With DFT-r2SCAN, we obtain for wurtz-kesterite Cu$_2$ZnGeO$_4$ a magnetization M of 0.00 Bohr magnetons per atom.

With DFT-PBE, we obtain for NaPa2As3 (P-3m1) a magnetization M of 0.00 Bohr magnetons per atom.

With DFT-r2SCAN, we obtain for Nd$_3$BiO$_4$Cl$_4$ (Pmm2) (remark: 4f moments left out) a magnetization M of 0.00 Bohr magnetons per atom.

With r²SCAN+rVV10, we obtain for Ba$_2$IrPtGa$_2$ (P2$_1$) a magnetization M of 0.00 Bohr magnetons per atom.

With r²SCAN+rVV10, we obtain for W$_2$Se$_3$S (P2$_1$/m) a magnetization M of 0.00 Bohr magnetons per atom.

With vdW-DF3-opt2, we obtain for Ac$_2$BiI$_2$ (P$\bar{3}$m1) a magnetization M of 0.00 Bohr magnetons per atom.

Calculations on Tl$_2$CuRhCl$_6$ (R3) with r²SCAN+rVV10 yield a magnetization M of 0.00 Bohr magnetons per atom.

With r²SCAN+rVV10, we obtain for potassium trichloride (KCl$_3$) (C2/m) a magnetization M of 0.00 Bohr magnetons per atom.